Calculations on the second transition state in the aqueous cleavage of the Si-Si bond of Si(OSiH3)(SiH3)2-SiH3 (a cluster model of silicon under its native oxide) by OH⁻ (3 further explicit waters, etchant at 1 mol/L, associative path; at this point: Si-Si breaks) with ωB97M-V/SMD//B3LYP-D4 yield a Wiberg index of the scissile Si–Si bond to the leaving group of 0.06 and an IAO atomic charge on the departing Si atom of -0.28 e. Calculations on solid Hf(C15H39N4Si3)(Me) (C15H39N4Si3 has SMILES C[Si](C)(C)[N-]CCN(CC[N-][Si](C)(C)C)CC[N-][Si](C)(C)C) (molecular crystal, space group Pbca, 8 formula units per primitive cell, hypothetical packing copied from the Zr analogue) with PBE0-D4//rev-vdW-DF2 (remark: the same calculation in rev-vdW-DF2 missed its lab check on differences between like compounds) yield a ΔE_sub (static, no vibrations) of 105.4 kJ/mol, an enthalpy of sublimation at 298 K, estimated as the static sublimation energy minus 2RT of 100.5 kJ/mol and a D4 vdW part of the vibrationless sublimation energy of 125.7 kJ/mol. Calculations on interstitial C at the Σ5 (310)[001] symmetric tilt grain boundary in bcc Mo (boundary decorated with one C atom per 0.31 nm², elongated along its normal at 0 K with the cross-section held fixed, bicrystal cell of 52 sites, smallest width 5.2 Å, interboundary distance 13 Å) with RPBE (remark: not checked against measurements; usually a few % past an instability) yield an ideal tensile strength (ITS, max. normal stress) of 29.1 GPa. With TASK, we obtain for Ge_Si near the interface of SiO₂ with the polar (0001) and (000-1) faces of 4H-SiC (1.4 Å deep in 4H-SiC from interface 2, SiO₂ on the (000-1) C face, 4-fold C-coordinated site) (remark: one site in one model; shallow levels aren't counted) a stable charge state across the 4H-SiC band gap of 0.00 e. With r2SCAN+rVV10, we obtain for a surface Ti atom (bonded to 5 N, and to N of the adsorbate; 0.4 Å above the adsorbate-free surface's top heavy atom) beside intact adsorbed NH on bare TiN(100) (coverage 0.86 per nm²) (remark: a bond of the surface opens) a d_min(Ti–N) of 2.19 Å, a longest Ti–N bond length of 2.61 Å and a surface–adsorbate Ti–N bond length of 1.71 Å. With ωB97X-D3(BJ), we obtain for the reaction of WHF₅ with H₂ to form WH₂F₄ and HF in the gas phase a bond length r(W–F) (reactant 1, reacting bond) of 1.84 Å, a Mayer bond order in reactant 1 of the W–F bond involved in the reaction of 1.08, a W partial charge in the first reactant (Hirshfeld scheme) of 0.91 e, a H–H distance of the second reactant's reacting bond of 0.76 Å and a bond order (Mayer) of the second reactant's H-H bond involved in the reaction of 1.00. Calculations on a surface Ga atom (bonded to 2 As, and to 2 F of the adsorbate; 0.5 Å below the adsorbate-free surface's top heavy atom) beside reacted ClF3 (split into Cl (on As), F (on As) and 2 × F (on Ga)) on pristine GaAs(110) (surface concentration Γ = 0.74 nm⁻²) with HSE06 ΔSCF on r2SCAN+rVV10 geometries (remark: its lab check passed, but had no case like this; its calibration, in a metal, may not carry over; other products may be lower) yield a binding energy Eb of the gallium 2p3/2 level with respect to the vacuum level of the surface without adsorbates (calibrated to one measured line) of 1122.29 eV. With harmonic transition-state theory on rev-vdW-DF2, we obtain for the reaction Co(CO)₃(NO)* → Co(CO)₂(NO)* + CO* on Al/Co-terminated CoAl(110) precovered with 4.4 CO per nm² (supercell area of 0.91 nm²) (remark: this method missed its lab check on clean surfaces' barriers; no saddle was found on the path; may be too fast, as any rise to the separated fragments isn't counted) a decadic logarithm of the reactive sticking coefficient at 300 °C in the absence of blocking by the layer of 0.0. Calculations on Cd-doped 3C-SiC (F-43m) with 3.12% of the Si sites substituted (1.5×10²¹ cm⁻³) (periodic charge-neutral doping, pristine r2SCAN lattice constants, SOC not included) with LAK on r2SCAN geometries (remark: not checked against measurements; the valence band edge is ill-defined) yield a theoretical mean position of the lowest impurity band in the minority spin channel within the gap above E_VBM of 0.45 eV, a theoretical E_min(IB, minority spin) − E_VBM for the lowest in-gap impurity band of 0.28 eV, a theoretical lowest spin-minority gap impurity band, upper edge above the VBM of 0.90 eV, an electron occupation of the lowest spin-down (minority) impurity band in the gap of 92 %, a Cd character of the lowest minority spin in-gap impurity band of 21 % and a proportion of the lowest in-gap impurity band localised on the neighbours of Cd (minority spin) of 43 %. With HSE06 on r2SCAN+rVV10 geometries, we obtain for a free-standing (100) film of 8 cation layers cut from tetragonal (P42/nmc) Hf0.5Zr0.5O2 (indexed on a 3.6 × 3.6 × 5.2 Å cell, Hf and Zr in alternate planes, with 1 × (O replaced by NH) on each face per 37 Å² cell) (remark: not checked against measurements; it may have no barrier to the lower form; sensitive to the arrangement of H; only metastable; the k-mesh can miss a band edge) an EA (bulk band edge, mean of both faces) of 1.27 eV. With r2SCAN+rVV10 on rev-vdW-DF2 geometries, we obtain for an ordered monolayer of the phosphonic acid C12H24F3O3P (R-PO(OH)2 → RPO3H* + ½ H2, R = 12,12,12-trifluorododecyl) on bare Ni(111) substrate (remark: not checked against measurements; a small difference, which magnifies errors) a reaction energy ΔEr per molecule inserted into the monolayer (from 3.21 to 3.85 molecules/nm², negative if downhill) of -2.7 eV and a reaction energy ΔEr per molecule inserted into the monolayer (from 3.85 to 4.81 molecules/nm², negative if downhill) of -2.5 eV. Calculations on an O atom (bonded to 1 Ga and 2 Zn; to 1 Ga and 3 Zn without the defect; 2.65 Å from the defect) at an O vacancy (charge 0; the missing O was bonded to 3 Ga; nearest metals Ga at 1.4 Å, Ga at 1.7 Å, Ga at 2.4 Å, Zn at 3.4 Å and Zn at 3.7 Å) in amorphous Ga-Zn oxide (Ga:Zn = 1:2) with HSE06 on r2SCAN geometries (remark: such values missed their lab check; a learned potential made the glass; includes a lasting rearrangement of the glass) yield a ¹⁷O NMR quadrupolar coupling parameter C_Q of 5.94 MHz. Calculations on the reaction Al(CH3COO)* + F* + CH3COOH(g) → Al(CH3COO)2* + HF(g) at a top Al atom (originally bonded to 6 F) on (01-12) surface of α-AlF₃ at its hexacoordinate site (1.92 nm² supercell) with HSE06-D3(BJ)//r2SCAN+rVV10 (remark: not checked against measurements; a state may be metastable) yield a ligand uptake energy (negative = exothermic) of -0.34 eV. Calculations on Re diffusing by the vacancy mechanism in Al1 C1 Ti2 in P6₃/mmc, hexagonal (substituting for Al, as a complex with a vacant Al site) with r²SCAN yield a Bader charge of Re in the lowest-energy configuration of -2.66 e, a m_Re, lowest-energy state of 0 Bohr magnetons, a defect-induced volume change upon relaxation, lowest-energy state of -5.5 Å3, a shortest Re–Al interatomic distance in the most stable configuration of 2.72 Å and a shortest Re–Ti interatomic distance in the most stable configuration of 2.73 Å. Calculations on the band of the N-H stretch of hydrogen-bonded NH bonded to two Si (one mode per cell) at the reacting site after the step Ru(chd)(CO)3 → Ru(chd)(CO)2* + CO (chd = 1,3-cyclohexadiene) on NH₂/NH-terminated β-Si₃N₄(0001) (6.0 NH₂ nm⁻², 6.0 NH nm⁻²) (1.5 nm² surface cell) with rev-vdW-DF2 (remark: not checked against measurements; the product may have lower forms) yield an out-of-plane IR intensity per cell of 8.4 km/mol. Calculations on the band of the C-H stretch of CH bonded to two C and Ru (7 modes per cell) at the reacting site after the step RuCp2 → C10H9Ru* + H* (RuCp2 dissociates at a C-H bond of a ring) on adsorbate-free Ru(0001) (1.0 nm² surface cell) with r2SCAN+rVV10 (remark: such values missed their lab check in r2SCAN+rVV10; the product may have lower forms) yield an intensity-weighted mean harmonic frequency of 3227 cm⁻¹, an anharmonic frequency (Morse estimate) of 3101 cm⁻¹ and a harmonic vibrational frequency upon H-to-D isotopic substitution of 2398 cm⁻¹. With r2SCAN+rVV10, we obtain for antipolar orthorhombic (Pbca) ZrO2 with Ta on 6.25% of the cation sites and N on 3.12% of the anion sites (stress-free, one quasi-random Zr30Ta2O62N2 cell) a volume/cation of 33.50 Å3. Calculations on the aqueous cleavage of the Si-Si bond of SiH(OH)-Si on an edge of a ten-atom cage cut from silicon and capped with H, as on a (100) face (a cluster model of silicon) by water (helped by NH3) (3 further explicit waters, etchant at 1 mol/L, an alternative to the lowest path found, associative path) with PBE0-D3(BJ)/SMD//B3LYP-D4 (remark: this method missed its lab check; the vibrations don't confirm a saddle) yield a largest free energy barrier at 25 °C measured from the reactants or any preceding minimum of 56.1 kJ/mol. With LAK on r2SCAN geometries, we obtain for an O atom (bonded to 2 In and 3 Zn; 3.03 Å from the defect) at interstitial H (charge -1; as H on metal; nearest metals In at 1.8 Å, Zn at 2.7 Å, In at 2.8 Å, Zn at 2.9 Å and Zn at 2.9 Å) in amorphous In-Zn oxide (In:Zn = 1:5) (remark: such values missed their lab check; a learned potential made the glass; usually not the lowest form at this charge; includes a lasting rearrangement of the glass) a ¹⁷O NMR quadrupolar coupling parameter C_Q of -1.26 MHz. With PBEsol ΔSCF on r2SCAN geometries, we obtain for C substituting for N next to Zn substituting for Al in Al1 N1 (charge 0, atom: Zn with 3 N at 1.96 Å and 1 C at 2.24 Å, part of the defect) (remark: such values missed their lab check, which had only other elements; the ground state's spin is unsure; less sure, as charge may have moved towards the hole) a Zn 2p binding energy minus that of zinc substituting for aluminum in charge state -1 of 1.20 eV. With r²SCAN, we obtain for an O atom (bonded to 2 Ga and 1 Zn; 1.66 Å from the defect) at interstitial H (charge -1; as a hydroxyl; nearest metals Ga at 2.4 Å, Ga at 2.4 Å, Ga at 2.7 Å, Zn at 2.8 Å and Ga at 3.1 Å) in amorphous Ga-Zn-O with Ga:Zn = 2:1 (remark: such values missed their lab check; a learned potential made the glass; metals trap two of the electrons; includes a lasting rearrangement of the glass; the sign means little, as η is near 1) a ¹⁷O NMR quadrupolar coupling parameter C_Q of 3.83 MHz and an EFG asymmetry parameter η of 0.91. With HSE06, we obtain for B substituting for Si next to Be substituting for Si in 4H-SiC in P6₃mc, hexagonal (lowest-energy structure taken separately for each charge) (remark: not checked against measurements) a relaxation volume in charge state 0 of -5.8 Å3, a strain derivative of the formation energy in charge state 0 under tensile biaxial strain in the (001) plane of 202 meV/%, a strain derivative of the defect formation energy for uniaxial stress along [100] (tensile strain positive), charge state 0, minimum over defect orientations of 29 meV/% and a rate of change of the formation energy with uniaxial-stress tensile strain along [100], q = 0, highest value over orientations of 126 meV/%. Calculations on O trapped at a vacancy of Si in MoSi2 in I4/mmm (O next to 2 Si and 1 Mo) with r2SCAN+rVV10 on rescaled r2SCAN geometries (remark: not checked against measurements) yield a ZPE-uncorrected E_bind(O_i–vacancy) with attraction taken as positive of 2.12 eV and an energy released when the vacancy captures an interstitial O atom (positive if exothermic, with r²SCAN zero-point correction) of 2.15 eV. With PBEsol, we obtain for Hf₀.₅Zr₀.₅O₂:Ba (3.12 cat%) in the monoclinic P21/c phase with compensating V_O on 1.56% of sites (Zr₁₆Hf₁₅BaO₆₃ SQS supercell, one configuration, matched to the polar phase's (001) plane at +3% biaxial strain, own lowest-energy orientation) (remark: not checked against measurements) an energy relative to the polar orthorhombic Pca2_1 film of -96.4 meV per formula unit. With r2SCAN on r2SCAN+rVV10 geometries, we obtain for the reaction Si-O + H2S → Si-SH + H-O of one molecule with one Si-O bond in SiOCN (amorphous, 11 at% H, model formula Si₄₀O₄₀N₁₈C₁₀H₁₄) (attack on the Si of an SiO4 unit at one 1.63 Å bond chosen for a low saddle point, leaving O shared by 2 Si with a bridging angle of 144°) (remark: not checked against measurements; the glass is a bond-switching model) a pre-reactive complex energy relative to the separated reactants (free molecule and empty glass) of -0.32 eV. Calculations on cluster of 2 Mn atoms on Al(111) (minimum-energy surface-parallel geometry) with r2SCAN+rVV10 (remark: its magnetic state differs between methods) yield a shortest intracluster Mn–Mn distance of 2.65 Å, a nearest-neighbour distance to surface Al of 2.58 Å, a total Hirshfeld spin moment of the cluster of 0.0 Bohr magnetons and an adhesion energy relative to the free cluster frozen in its supported geometry (positive = bound) of 4.12 eV. Calculations on Be substituting for Ta in C1 Ta1 in Fm-3m, cubic (chemical potentials bounded by the elemental phases or spontaneous vacancy formation, competing compounds not considered) with r²SCAN (remark: not checked against measurements) yield a solution energy of Be under Ta-rich conditions, relative to bulk Be of 1.85 eV and a solution energy of Be under C-rich conditions, relative to bulk Be of 1.22 eV. Calculations on the reaction GaCl(g) + H* → GaHCl* (insertion in a surface bond) at a surface In atom on H-covered InN(0001) surface (3/4 ML H, 1.30 nm² supercell) with rev-vdW-DF2//r2SCAN+rVV10 (remark: not checked against measurements) yield a binding energy before reaction (negative if bound) of -1.57 eV and an energy of reaction, from isolated reactants to product of -1.54 eV. Calculations on the aqueous-phase deprotonation reaction [Ru(C₂H₈N₂)(H₂O)₄]²⁺ → [Ru(C₂H₈N₂)(OH)(H₂O)₃]⁺ + H⁺ (ligand, in any protonation state: ethylenediamine) with ωB97M-V/SMD//B3LYP-D4 with 12 explicit outer waters plus a DLPNO-CCSD(T) correction found without them (remark: the same calculation in ωB97M-V/SMD missed its lab check; the method's mean absolute error on like measurements is 1.9 log units) yield a −log Ka at 25 °C of 9.2. Calculations on an S-treated OSi2≡Si dangling bond near the interface of the HfO₂/SiO₂ bilayer on Si(001) (d = 0.6 Å into Si, interface 1: upper Si(001)/SiO₂) with TASK (remark: one site in one model; one charge is only metastable; a lower structure may be missing; the passivant also bonds to other atoms; a nearby site is lower; a lower state of another sort isn't counted; its rebonding leaves an atom further out short of a bond; the same calculation in HSE06 missed its lab check) yield a thermodynamic charge-state transition energy (+1/0) from the top of the silicon valence band of -0.90 eV. Calculations on the aqueous cleavage of the Si-Ge bond of Si(OH)3-GeH3 (a cluster model of SiGe) by HF with H3O⁺ (3 further explicit waters, etchant at 1 mol/L, its parts already together, associative path) with PBE0-D3(BJ)/SMD//B3LYP-D4 (remark: this method missed its lab check; the change with temperature is unreliable; ωB97M-V's barriers for Ge and SiGe are far above those from measured etch rates) yield a log10 k (Eyring, per bond, k in s⁻¹, 80 °C, 1 M preassociated etchant) of -0.3. Calculations on a parallel bilayer of MoSi2N4 in AbBcBbA BcCaCcB stacking (under a vertical pressure of 8 GPa, sites lettered from the bottom, anions in capitals) with optB86b-vdW (remark: not checked against measurements) yield a valence band maximum with respect to the top-surface vacuum level of -4.970 eV and a conduction band edge Ec relative to the vacuum level on the upper side of -3.718 eV.